First-principles data

We ran r2SCAN on FrRb₂TaTe₄(100) (I-42m) (8.7 Å thick layer) and found that its electron affinity is 3.27 eV. We ran optPBE-vdW on a (010) film of Ge3O4 (about 12 Å thick, with S for the outermost O) and found that its electron affinity is 4.11 eV. When a substitutional Na impurity at the Li site (Na_Li) in a sheet of Li₂PdI₆ (1 out of 8) is calculated with AM05, the electron affinity is 5.36 eV. When Sn(0001) (P6₃/mmc) (d_slab = 7.6 Å, hydrogen termination) is calculated with PBEsol, the electron affinity is 4.36 eV. When Te substituting for Se (site 2 of 3) in a sheet of Mo2SSe3 (1 in 18) is calculated with optB88-vdW (remark: doubtful), the electron affinity is 4.32 eV. We ran HSE06 on a sheet of ZrMoSe₄ and found that its electron affinity is 5.42 eV. We ran HSE06 on ordered CdS₀.₈Se₀.₂(100) (I-4) (13.9 Å thick layer) and found that its electron affinity is 4.66 eV. When the (100) surface of perovskite LuGaO3 (Pnma) (5.5 Å film) is calculated with SOGGA, the electron affinity is 3.25 eV. When UPb₂TeO₈(001) (P2₁/c) (11.9 Å thick layer) is calculated with LDA+U, the electron affinity is 3.58 eV. When Sr₂ZnNAs(100) (P2₁/m) (19.5 Å thick layer) is calculated with PBEsol, the electron affinity is 1.71 eV. When the (100) surface of CsCdAs (P4/nmm) (6.9 Å film) is calculated with PBEsol, the electron affinity is 2.75 eV. We ran TASK on the (110) surface of SbPS4 (C2221) (5.4 Å film) and found that its electron affinity is 3.09 eV. We ran mBEEF on VGeO₄(110) (I4₁md) (6.6 Å thick layer) and found that its electron affinity is 5.78 eV. When neutral antisite Te on the Se sublattice (Te_Se) (site 2 of 2) in a sheet of ordered MoS₁.₂₅Se₀.₅Te₀.₂₅ (36-atom supercell) is calculated with LDA (remark: doubtful), the electron affinity is 4.03 eV. When the (10-10) surface of BaMg2FeH8 (P-3m1) (3.9 Å film) is calculated with HISS, the electron affinity is 1.40 eV. We ran HSE06 on BaHfS₃(001) (Pnma) (3.5 Å thick layer) and found that its electron affinity is 3.73 eV. When ordered CdSe₀.₆Te₀.₄(100) (I-4m2) (6.6 Å thick layer) is calculated with r2SCAN, the electron affinity is 3.95 eV. When the (010) surface of Sb2Se3 (P21/m) (4.0 Å film) is calculated with PBEsol, the electron affinity is 3.77 eV. In the lab, Sb2Se3 (Pnma) shows an electron affinity of 4.15 eV. When the (010) surface of Rb2ZnAsH (P21/m) (8.4 Å film) is calculated with HSE12s, the electron affinity is 1.20 eV. When a (11-20) film of SrAlSiH (thickness of about 8 Å, with substitution of the outermost H by Br) is calculated with r2SCAN, the electron affinity is 3.63 eV. We ran rSCAN on SrCaSi(110) (F-43m) (12.9 Å thick layer) and found that its electron affinity is 2.83 eV. When CsLi₂Sb(100) (Pmmn) (19.1 Å thick layer) is calculated with r2SCAN-L, the electron affinity is 2.15 eV. We ran r2SCAN on Li₂O(110) (P4₂/mnm) (9.1 Å thick layer) and found that its electron affinity is 0.84 eV. We ran LDA on a sheet of ordered ReS₀.₅Se₀.₅Te (P-1) (2 ML) and found that its electron affinity is 4.30 eV.